Relaxed structures from a DFT study of these cases:
- an O vacancy with added N near the interface of monoclinic HfO2(001) on amorphous SiO2
- an O vacancy near the interface of monoclinic HfO2(001) on amorphous SiO2

They can include metastable forms and reference structures, such as a clean host or a free molecule. Learned potentials proposed many of the starting structures, and made any amorphous part.

A periodic cell (Hf50NO177Si39, charge +1), relaxed in r2SCAN:
267
Lattice="11.4649 0 0 0.1224 11.5557 0 0 0 26.6217" pbc="T T T"
O 10.489 1.84 0.103
O 0.535 4.082 0.051
O 2.883 8.646 0.094
O 7.938 8.838 0.11
O 3.444 11.32 0.091
O 1.181 6.732 0.213
O 6.143 4.162 0.299
O 2.779 2.294 0.514
O 9.646 5.298 0.534
O 0.589 9.31 0.519
O 7.451 0.253 0.626
Hf 5.678 11.402 0.671
O 5.466 7.006 0.756
Hf 3.553 6.781 0.938
Hf 9.994 9.018 0.972
Hf 0.779 2.236 1.216
Hf 7.753 4.497 1.232
Hf 9.124 0.79 1.398
Hf 4.718 3.194 1.377
Hf 0.132 5.585 1.58
Hf 2.405 10.1 1.55
Hf 6.823 7.996 1.674
O 1.185 0.313 1.777
O 8.302 2.692 1.807
O 3.6 4.902 1.75
O 5.846 9.73 1.888
O 10.63 7.357 2.005
O 5.471 1.454 2.366
O 10.131 10.694 2.406
O 0.912 3.776 2.543
O 7.749 6.17 2.463
O 3.287 8.355 2.573
O 10.812 1.754 2.74
O 8.613 8.677 2.724
O 6.293 4.032 2.82
O 1.665 6.278 2.836
O 3.853 10.971 2.783
O 3.545 2.86 3.236
O 10.329 5.121 3.241
O 8.143 0.564 3.289
O 1.253 9.743 3.292
O 5.892 7.588 3.501
Hf 0.21 0.006 3.651
Hf 7.14 2.298 3.673
Hf 2.619 4.624 3.691
Hf 9.493 6.975 3.705
Hf 4.833 9.353 3.744
Hf 3.974 1.058 4.021
Hf 10.859 3.356 4.147
Hf 1.77 7.935 4.133
Hf 8.668 10.306 4.094
Hf 6.318 5.694 4.164
O 1.935 0.802 4.404
O 8.853 3.042 4.506
O 4.319 5.408 4.471
O 6.652 10.042 4.458
O 11.223 7.575 4.567
O 5.867 1.316 5.039
O 1.308 3.638 5.103
O 8.22 5.93 5.12
O 10.549 10.549 5.056
O 3.647 8.251 5.168
O 11.145 1.469 5.34
O 6.597 3.784 5.382
O 2.058 6.078 5.425
O 8.939 8.39 5.375
O 4.365 10.724 5.356
O 3.597 2.039 5.915
O 8.281 11.3 5.941
O 10.498 4.377 5.972
O 1.367 8.949 5.965
O 5.957 6.593 6.06
Hf 1.593 1.741 6.273
Hf 8.48 4.06 6.334
Hf 10.843 8.627 6.34
Hf 6.279 10.966 6.291
Hf 3.928 6.371 6.367
Hf 9.903 0.423 6.705
Hf 5.328 2.744 6.7
Hf 3.111 9.661 6.749
Hf 0.772 5.065 6.779
Hf 7.698 7.353 6.781
O 2.109 11.437 7.032
O 8.97 2.243 7.141
O 4.364 4.533 7.122
O 6.706 9.125 7.103
O 11.292 6.846 7.225
O 6.223 1.054 7.665
O 1.657 3.358 7.713
O 10.883 10.286 7.656
O 8.573 5.657 7.774
O 4.002 7.959 7.776
O 4.78 10.532 7.935
O 0.094 1.313 7.955
O 7.015 3.634 7.992
O 2.443 5.926 8.05
O 9.346 8.209 8.035
O 8.841 0.102 8.544
O 4.298 2.441 8.543
O 2.053 9.333 8.592
O 11.161 4.712 8.654
O 6.673 7.043 8.703
Hf 7.913 1.885 8.904
Hf 3.343 4.207 8.935
Hf 5.662 8.812 8.939
Hf 1.079 11.131 8.873
Hf 10.218 6.519 9.053
Hf 4.701 0.601 9.278
Hf 0.166 2.89 9.364
Hf 7.107 5.202 9.417
Hf 9.38 9.844 9.357
Hf 2.477 7.548 9.453
O 2.695 0.314 9.633
O 7.385 9.564 9.728
O 9.647 2.472 9.894
O 5.097 4.903 9.855
O 0.496 7.141 9.894
O 11.27 10.126 10.218
O 6.589 0.841 10.263
O 2.041 3.186 10.291
O 8.961 5.39 10.419
O 4.427 7.738 10.412
O 7.33 3.3 10.537
O 5.114 10.229 10.512
O 0.46 1.009 10.552
O 2.837 5.593 10.635
O 9.639 7.941 10.731
O 4.316 1.605 11.086
O 8.967 10.947 11.164
O 11.294 3.858 11.345
O 2.097 8.618 11.263
Hf 2.318 1.19 11.529
O 6.704 6.114 11.533
Hf 9.223 3.649 11.601
Hf 4.722 5.907 11.636
Hf 7.037 10.51 11.582
Hf 11.519 8.282 11.706
Hf 10.63 0.011 11.842
Hf 6.127 2.211 11.799
Hf 1.621 4.559 11.924
Hf 3.878 9.41 11.921
O 2.944 11.05 12.246
Hf 8.339 7.104 12.343
O 7.42 8.78 12.389
O 5.003 3.851 12.492
N 1.274 6.647 12.693
O 11.035 9.879 12.721
O 9.643 1.665 12.814
O 7.198 0.704 12.884
O 2.512 2.892 12.858
O 7.638 3.115 13.046
O 3.995 7.63 13.02
O 9.518 4.949 13.097
O 5.419 10.53 13.075
O 0.71 0.664 13.164
O 10.336 7.299 13.221
O 3.307 5.317 13.318
O 4.752 1.605 13.605
Si 3.975 3.123 13.562
O 0.655 5.555 13.578
Si 8.25 1.732 13.658
Si 2.742 6.807 13.673
Si 10.494 5.856 13.982
Si 5.016 0.064 14.249
O 1.615 9.806 14.28
O 8.096 6.845 14.357
Si 0.829 11.269 14.47
O 3.844 3.47 15.09
O 2.341 7.389 15.128
O 3.902 11.044 15.07
O 10.785 11.003 15.059
O 8.192 1.694 15.277
O 6.132 0.25 15.387
O 10.534 5.409 15.528
O 8.964 9.065 15.515
Si 1.624 8.792 15.561
O 1.504 0.407 15.725
Si 8.22 7.627 15.757
O 11.529 8.609 15.931
Si 10.345 9.742 15.992
Si 6.882 1.388 16.245
Si 2.895 11.136 16.32
O 5.991 2.744 16.431
O 6.765 7.83 16.395
Si 4.597 3.587 16.505
O 4.769 5.175 16.736
O 2.44 9.61 16.709
O 9.038 6.844 16.949
Si 10.294 5.847 17.095
O 10.209 10.273 17.492
O 3.441 0.35 17.557
O 3.544 3.003 17.567
O 0.159 6.596 17.614
O 4.577 7.718 17.646
O 7.205 0.779 17.703
Si 6.093 8.311 17.774
O 6.348 9.895 17.843
Si 4.21 6.153 17.912
O 2.631 5.99 18.106
O 10.057 4.657 18.202
Si 3.094 1.702 18.397
O 1.516 1.702 18.701
Si 7.041 11.073 18.715
Si 1.23 6.361 18.8
Si 10.073 10.558 19.065
O 4.999 5.65 19.228
O 6.672 7.684 19.166
O 10.768 0.344 19.42
O 8.478 10.683 19.375
O 3.991 1.723 19.72
Si 10.735 4.359 19.689
O 0.685 5.15 19.721
O 1.379 7.699 19.669
Si 0.396 1.447 19.85
O 10.769 9.353 19.902
O 5.945 11.36 19.864
O 11.016 2.808 19.989
Si 6.16 6.421 20.041
O 7.402 5.445 20.313
Si 0.747 8.91 20.507
O 1.831 10.125 20.463
Si 4.837 0.768 20.702
O 9.813 4.862 20.921
O 1.192 0.996 21.208
O 5.871 1.689 21.52
O 5.475 6.809 21.468
Si 8.344 5.006 21.553
Si 2.208 11.234 21.6
O 3.815 11.537 21.576
O 5.236 4.178 21.969
O 7.767 3.586 22.146
O 0.55 8.479 22.059
Si 6.266 2.99 22.371
Si 5.043 5.683 22.55
O 8.308 6.181 22.695
O 1.719 10.608 23.037
O 3.55 5.813 23.092
Si 0.749 9.33 23.419
O 6.007 5.811 23.846
O 6.067 2.477 23.906
Si 7.396 6.589 23.992
O 10.778 9.805 23.967
O 10.122 0.697 24.33
O 7.113 8.153 24.256
O 11.237 2.983 24.412
O 1.709 4.681 24.359
O 8.277 10.405 24.5
O 3.532 1.426 24.586
Si 3.222 5.172 24.552
O 1.339 8.396 24.599
O 10.709 5.499 24.759
Si 9.804 10.762 24.805
Si 4.811 2.427 24.898
O 4.138 3.885 24.941
Si 0.333 4.356 25.061
Si 11.088 1.61 25.202
O 8.14 6.014 25.32
Si 7.271 9.403 25.291
O 1.122 1.067 25.672
O 3.457 6.227 25.698
O 5.938 10.189 25.716
Si 9.685 6.21 25.78
Si 2.758 1.09 25.973
O 10.139 7.721 26.009
Si 1.383 8.216 26.197
O 5.217 1.824 26.371
O 9.97 10.768 26.427

A periodic cell (Hf50NO177Si39, charge +1), relaxed in r2SCAN:
267
Lattice="11.4649 0 0 0.1224 11.5557 0 0 0 26.6217" pbc="T T T"
O 10.49 1.848 0.107
O 0.538 4.086 0.052
O 2.882 8.647 0.1
O 7.935 8.83 0.105
O 3.444 11.323 0.087
O 1.179 6.736 0.211
O 6.151 4.162 0.302
O 2.783 2.297 0.512
O 9.645 5.301 0.526
O 0.587 9.315 0.522
O 7.45 0.253 0.629
Hf 5.679 11.399 0.667
O 5.459 7.005 0.763
Hf 3.545 6.781 0.943
Hf 9.992 9.02 0.971
Hf 0.781 2.239 1.217
Hf 7.759 4.497 1.237
Hf 9.125 0.79 1.4
Hf 4.722 3.193 1.375
Hf 0.13 5.588 1.579
Hf 2.407 10.105 1.551
O 3.603 4.899 1.749
Hf 6.821 7.994 1.672
O 1.186 0.316 1.775
O 8.305 2.693 1.812
O 5.848 9.73 1.889
O 10.621 7.354 1.998
O 5.473 1.455 2.367
O 10.133 10.696 2.407
O 0.91 3.779 2.543
O 7.751 6.171 2.466
O 3.29 8.358 2.577
O 10.812 1.756 2.741
O 8.611 8.681 2.718
O 6.295 4.032 2.824
O 1.671 6.283 2.825
O 3.857 10.973 2.782
O 3.545 2.86 3.233
O 10.33 5.124 3.246
O 8.143 0.565 3.292
O 1.258 9.748 3.292
O 5.897 7.588 3.506
Hf 0.209 0.007 3.649
Hf 7.14 2.298 3.677
Hf 2.619 4.625 3.686
Hf 9.488 6.978 3.703
Hf 4.836 9.354 3.745
Hf 3.977 1.06 4.02
Hf 10.855 3.356 4.149
Hf 1.771 7.938 4.129
Hf 8.666 10.305 4.092
Hf 6.318 5.694 4.169
O 1.937 0.804 4.401
O 8.851 3.043 4.511
O 4.318 5.407 4.473
O 11.221 7.596 4.544
O 6.652 10.043 4.462
O 5.869 1.314 5.042
O 1.307 3.64 5.1
O 8.221 5.929 5.128
O 10.546 10.55 5.05
O 3.653 8.249 5.173
O 11.146 1.468 5.337
O 6.596 3.781 5.39
O 2.053 6.079 5.413
O 8.93 8.39 5.365
O 4.368 10.728 5.356
O 3.599 2.045 5.911
O 8.281 11.293 5.946
O 10.498 4.354 5.987
O 1.368 8.946 5.962
O 5.954 6.589 6.067
Hf 1.595 1.745 6.266
Hf 8.476 4.061 6.343
Hf 10.836 8.631 6.325
Hf 6.28 10.962 6.299
Hf 3.924 6.368 6.364
Hf 9.9 0.429 6.702
Hf 5.332 2.734 6.706
Hf 3.115 9.664 6.743
Hf 0.773 5.066 6.773
Hf 7.692 7.354 6.786
O 2.119 11.446 7.03
O 4.37 4.529 7.123
O 6.695 9.118 7.111
O 8.969 2.249 7.15
O 11.24 6.818 7.168
O 10.879 10.29 7.643
O 6.228 1.048 7.671
O 1.656 3.354 7.708
O 8.569 5.654 7.791
O 4.004 7.954 7.793
O 0.094 1.308 7.949
O 4.78 10.527 7.944
O 7.012 3.636 8.009
O 2.439 5.928 8.024
O 9.333 8.22 8.01
O 8.847 0.119 8.546
O 4.296 2.424 8.547
O 2.061 9.345 8.555
O 11.188 4.724 8.691
O 6.67 7.042 8.724
Hf 7.912 1.897 8.919
Hf 3.342 4.197 8.915
Hf 1.083 11.124 8.861
Hf 10.208 6.526 9.026
Hf 5.653 8.809 8.96
Hf 4.704 0.588 9.298
Hf 9.353 9.854 9.335
Hf 0.162 2.87 9.359
Hf 2.474 7.566 9.426
Hf 7.104 5.202 9.45
O 2.703 0.273 9.658
O 0.481 7.274 9.736
O 7.367 9.589 9.717
O 9.644 2.486 9.914
O 5.095 4.881 9.875
O 11.242 10.122 10.193
O 6.593 0.842 10.269
O 2.064 3.138 10.275
O 0.465 0.985 10.534
O 8.968 5.407 10.46
O 4.418 7.715 10.467
O 5.094 10.202 10.543
O 7.345 3.306 10.558
O 2.826 5.556 10.587
O 9.623 7.955 10.681
O 4.331 1.581 11.111
O 2.064 8.709 11.181
O 8.959 10.942 11.166
O 11.334 3.714 11.368
Hf 2.321 1.154 11.541
Hf 9.273 3.683 11.645
Hf 4.686 5.906 11.625
O 6.68 6.103 11.557
Hf 11.475 8.369 11.581
Hf 7.022 10.509 11.591
Hf 10.614 0.052 11.83
Hf 6.145 2.224 11.808
Hf 1.64 4.484 11.87
Hf 3.819 9.379 11.969
O 0.874 6.408 12.051
O 2.978 11.055 12.325
Hf 8.35 7.096 12.356
O 7.434 8.77 12.36
O 4.998 3.809 12.523
O 11.087 9.931 12.699
O 9.658 1.667 12.847
O 7.205 0.738 12.892
O 2.513 2.828 12.877
O 0.717 0.635 13.149
O 7.694 3.161 13.063
O 9.784 5.007 13.088
O 3.666 7.633 13.085
O 5.45 10.491 13.101
O 3.293 5.308 13.235
O 10.316 7.445 13.229
N 0.949 6.026 13.48
Si 3.977 3.044 13.572
O 4.75 1.552 13.651
Si 8.261 1.756 13.678
Si 2.61 6.649 13.875
Si 10.708 6.016 13.952
Si 5.03 0.01 14.279
O 8.041 6.82 14.332
O 1.62 9.716 14.305
Si 0.831 11.197 14.43
O 3.829 3.492 15.076
O 3.937 10.948 15.105
O 10.793 10.959 15.052
O 8.182 1.712 15.295
O 2.361 7.33 15.324
O 6.151 0.227 15.406
O 10.756 5.55 15.501
O 8.961 9.02 15.514
Si 1.623 8.76 15.638
O 1.523 0.367 15.663
Si 8.21 7.582 15.738
O 11.518 8.584 15.967
Si 10.333 9.714 15.994
Si 6.874 1.386 16.258
Si 2.895 11.119 16.318
O 5.963 2.733 16.429
O 6.769 7.801 16.405
Si 4.579 3.593 16.497
O 4.746 5.184 16.722
O 2.409 9.621 16.77
O 9.034 6.762 16.896
Si 10.363 5.872 17.069
O 3.443 0.37 17.529
O 10.176 10.271 17.484
O 3.521 3.019 17.561
O 4.577 7.727 17.647
O 7.201 0.788 17.721
O 0.139 6.678 17.709
Si 6.099 8.308 17.773
O 6.366 9.891 17.837
Si 4.201 6.163 17.907
O 10.137 4.636 18.135
O 2.622 6.001 18.112
Si 3.091 1.707 18.386
O 1.515 1.688 18.696
Si 7.045 11.068 18.721
Si 1.242 6.375 18.847
Si 10.073 10.547 19.061
O 4.993 5.649 19.215
O 6.671 7.685 19.17
O 10.773 0.329 19.419
O 8.48 10.679 19.388
O 3.999 1.722 19.701
Si 10.752 4.35 19.654
O 0.704 5.137 19.735
O 1.429 7.691 19.739
Si 0.394 1.44 19.844
O 10.786 9.337 19.879
O 5.938 11.345 19.864
O 11.012 2.799 19.969
Si 6.152 6.418 20.033
O 7.387 5.432 20.296
Si 0.755 8.917 20.521
O 1.831 10.138 20.474
Si 4.839 0.77 20.694
O 9.802 4.861 20.863
O 1.187 1.007 21.21
O 5.879 1.692 21.503
Si 8.346 5.002 21.525
O 5.47 6.805 21.46
O 3.692 0 21.577
Si 2.208 11.25 21.608
O 5.237 4.175 21.966
O 7.772 3.586 22.133
O 0.534 8.506 22.074
Si 6.271 2.988 22.361
Si 5.046 5.681 22.547
O 8.316 6.181 22.666
O 1.722 10.627 23.047
O 3.557 5.813 23.097
Si 0.75 9.351 23.432
O 6.02 5.812 23.833
O 6.071 2.47 23.895
Si 7.41 6.591 23.968
O 10.783 9.824 23.986
O 7.125 8.155 24.24
O 10.11 0.712 24.337
O 11.232 2.992 24.414
O 1.723 4.666 24.361
O 8.274 10.411 24.503
O 3.534 1.432 24.584
Si 3.232 5.17 24.556
O 1.344 8.409 24.603
O 10.729 5.513 24.757
Si 9.797 10.776 24.814
Si 4.819 2.426 24.894
O 4.156 3.888 24.945
Si 0.341 4.361 25.061
Si 11.084 1.62 25.204
O 8.156 6.017 25.294
Si 7.271 9.398 25.285
O 1.121 1.076 25.67
O 3.456 6.226 25.703
O 5.938 10.182 25.715
Si 9.693 6.216 25.772
Si 2.758 1.095 25.97
O 10.143 7.728 26.005
Si 1.381 8.221 26.199
O 5.223 1.823 26.367
O 9.963 10.778 26.435

A periodic cell (Hf50NO177Si39, charge -1), relaxed in r2SCAN:
267
Lattice="11.4649 0 0 0.1224 11.5557 0 0 0 26.6217" pbc="T T T"
O 0.504 4.069 0.032
O 2.852 8.633 0.04
O 10.471 1.816 0.074
O 7.924 8.853 0.114
O 3.433 11.306 0.072
O 1.149 6.713 0.178
O 6.111 4.159 0.278
O 2.744 2.284 0.487
O 9.64 5.28 0.55
O 0.568 9.295 0.476
O 7.436 0.263 0.595
O 5.446 7.022 0.739
Hf 5.658 11.414 0.689
Hf 3.534 6.786 0.927
Hf 9.978 9.021 0.964
Hf 0.752 2.236 1.206
Hf 7.721 4.504 1.216
Hf 9.098 0.799 1.388
Hf 4.699 3.194 1.374
Hf 2.388 10.092 1.52
Hf 0.12 5.585 1.576
O 1.17 0.313 1.744
O 3.587 4.903 1.718
Hf 6.814 7.99 1.678
O 8.294 2.706 1.784
O 5.854 9.738 1.874
O 10.617 7.36 1.982
O 5.46 1.452 2.348
O 7.737 6.17 2.449
O 10.11 10.7 2.366
O 0.902 3.778 2.523
O 3.282 8.368 2.525
O 10.798 1.756 2.727
O 8.605 8.678 2.722
O 3.846 10.979 2.746
O 6.281 4.033 2.803
O 1.672 6.291 2.794
O 3.535 2.871 3.212
O 10.337 5.142 3.244
O 1.236 9.75 3.244
O 8.128 0.578 3.264
O 5.883 7.6 3.486
Hf 0.21 0.018 3.64
Hf 7.138 2.318 3.684
Hf 2.611 4.641 3.681
Hf 9.497 6.994 3.716
Hf 4.834 9.376 3.731
Hf 3.964 1.069 4.015
Hf 1.767 7.951 4.111
Hf 8.663 10.323 4.092
Hf 10.85 3.369 4.152
Hf 6.324 5.703 4.169
O 1.927 0.807 4.382
O 4.319 5.421 4.436
O 6.649 10.058 4.442
O 8.848 3.049 4.499
O 11.223 7.606 4.538
O 5.862 1.341 5.024
O 10.543 10.59 5.02
O 1.308 3.664 5.074
O 8.228 5.955 5.105
O 3.639 8.282 5.117
O 11.152 1.504 5.335
O 4.373 10.761 5.322
O 6.6 3.809 5.374
O 2.055 6.103 5.381
O 8.957 8.419 5.383
O 3.589 2.067 5.876
O 1.361 8.998 5.905
O 8.278 11.345 5.907
O 10.495 4.378 5.96
O 5.963 6.612 6.038
Hf 1.591 1.78 6.281
Hf 3.926 6.375 6.346
Hf 6.278 10.998 6.292
Hf 8.473 4.08 6.362
Hf 10.853 8.643 6.351
Hf 9.895 0.475 6.703
Hf 5.306 2.773 6.716
Hf 3.111 9.694 6.719
Hf 0.768 5.084 6.774
Hf 7.706 7.363 6.801
O 2.147 11.496 7.027
O 4.348 4.548 7.089
O 6.738 9.162 7.072
O 8.97 2.286 7.159
O 11.262 6.848 7.169
O 10.863 10.328 7.62
O 6.218 1.076 7.667
O 1.632 3.371 7.683
O 4.01 7.992 7.697
O 8.58 5.669 7.763
O 4.788 10.558 7.912
O 0.097 1.318 7.971
O 6.989 3.651 7.995
O 2.451 5.939 7.985
O 9.367 8.221 8.083
O 8.799 0.145 8.494
O 4.263 2.456 8.518
O 2.033 9.368 8.475
O 11.168 4.736 8.643
O 6.684 7.075 8.663
Hf 5.695 8.861 8.924
Hf 1.141 11.175 8.879
Hf 7.863 1.938 8.959
Hf 3.331 4.253 8.98
Hf 10.217 6.518 9.087
Hf 4.724 0.636 9.314
Hf 9.383 9.953 9.302
Hf 0.164 2.913 9.398
Hf 2.545 7.58 9.362
Hf 7.021 5.222 9.467
O 2.729 0.281 9.69
O 0.535 7.256 9.726
O 7.442 9.561 9.699
O 5.04 4.964 9.803
O 9.623 2.448 9.908
O 11.297 10.153 10.168
O 6.587 0.881 10.307
O 2.001 3.273 10.273
O 4.446 7.797 10.266
O 8.926 5.379 10.41
O 5.202 10.259 10.505
O 0.504 1.019 10.609
O 7.299 3.327 10.563
O 2.755 5.742 10.616
O 9.796 7.74 10.908
O 4.304 1.694 11.046
O 2.198 8.805 11.062
O 9.036 11.001 11.092
O 11.214 3.882 11.291
O 6.691 6.147 11.472
Hf 0.234 8.438 11.486
Hf 2.395 1.18 11.635
Hf 9.171 3.648 11.585
Hf 7.11 10.494 11.603
Hf 4.609 6.114 11.717
Hf 10.666 0.028 11.886
Hf 3.983 9.367 11.915
Hf 6.034 2.197 11.979
Hf 1.488 4.658 11.98
Hf 8.315 6.976 12.312
O 7.63 8.774 12.31
O 3.073 11.077 12.366
O 5.093 3.968 12.522
O 1.052 6.877 12.534
O 10.998 9.817 12.686
O 2.549 2.955 12.773
O 4.459 7.7 12.843
O 7.35 0.634 12.884
O 9.731 1.679 12.859
O 7.702 3.084 13.081
O 9.495 5.066 13.066
O 5.558 10.415 13.082
O 0.741 0.611 13.236
O 3.213 5.326 13.157
Si 3.761 3.814 13.465
O 4.978 1.46 13.568
Si 8.316 1.693 13.675
N 0.669 4.791 13.95
Si 0.952 6.473 14.126
Si 5.256 11.544 14.219
Si 10.511 5.165 14.339
O 8.134 6.915 14.307
O 1.523 9.744 14.35
O 10.842 6.801 14.552
Si 0.838 11.238 14.55
O 3.907 3.471 14.994
O 1.939 7.283 15.134
O 3.976 11.05 15.054
O 10.768 11.016 15.093
O 8.213 1.655 15.298
O 6.238 0.067 15.413
O 9.064 9.014 15.621
Si 1.595 8.777 15.662
O 1.542 0.284 15.829
O 10.062 4.572 15.793
Si 8.339 7.561 15.756
Si 10.343 9.832 16.133
Si 6.896 1.282 16.226
Si 3.006 11.04 16.313
O 5.947 2.601 16.42
Si 4.577 3.476 16.441
O 6.891 7.749 16.445
O 0.152 8.856 16.387
O 2.674 9.474 16.656
O 4.785 5.036 16.808
O 9.116 6.679 16.909
Si 10.167 5.484 17.149
O 3.465 2.869 17.446
O 0.185 6.123 17.411
O 9.993 10.518 17.539
O 3.454 0.234 17.623
O 7.212 0.726 17.718
O 4.659 7.6 17.657
Si 6.164 8.221 17.783
Si 4.249 6.054 17.947
O 6.373 9.812 17.887
O 2.664 5.942 18.181
Si 3.05 1.622 18.365
O 9.9 4.575 18.488
O 1.472 1.626 18.713
Si 1.172 6.248 18.692
Si 7.004 11.041 18.728
Si 9.967 10.645 19.133
O 6.727 7.614 19.2
O 5.044 5.577 19.279
O 1.149 7.693 19.415
O 10.675 0.406 19.542
O 8.39 10.71 19.523
O 3.922 1.732 19.714
O 0.653 5.175 19.791
O 5.861 11.351 19.823
Si 0.395 1.426 19.913
Si 10.731 4.341 19.883
O 10.691 9.403 19.885
Si 6.199 6.367 20.077
O 11.112 2.816 20.186
O 7.451 5.41 20.397
Si 0.667 8.864 20.399
O 1.805 10.038 20.4
Si 4.78 0.759 20.67
O 1.205 0.907 21.234
O 9.855 4.823 21.158
O 5.815 1.67 21.509
O 5.498 6.78 21.496
O 3.798 11.465 21.537
Si 2.203 11.126 21.557
Si 8.343 4.968 21.669
O 5.219 4.16 21.986
O 0.516 8.393 21.959
O 7.739 3.537 22.208
Si 6.227 2.952 22.379
Si 5.021 5.663 22.567
O 8.265 6.142 22.806
O 1.727 10.474 22.983
O 3.516 5.802 23.072
Si 0.71 9.23 23.339
O 6.023 2.438 23.908
O 5.944 5.786 23.896
O 10.748 9.76 23.874
Si 7.328 6.564 24.075
O 10.123 0.657 24.288
O 1.648 4.716 24.338
O 7.053 8.13 24.305
O 11.23 2.95 24.394
Si 3.174 5.169 24.537
O 1.273 8.314 24.549
O 8.263 10.367 24.463
O 3.498 1.4 24.571
O 10.622 5.45 24.75
Si 9.798 10.716 24.753
Si 4.761 2.412 24.892
O 4.074 3.863 24.901
Si 0.285 4.339 25.047
Si 11.073 1.572 25.178
Si 7.247 9.41 25.301
O 8.069 5.995 25.414
O 1.102 1.02 25.637
O 3.436 6.214 25.683
O 5.924 10.212 25.711
Si 9.645 6.19 25.799
Si 2.727 1.069 25.962
O 10.098 7.703 25.988
Si 1.351 8.191 26.157
O 5.176 1.825 26.365
O 9.968 10.731 26.369
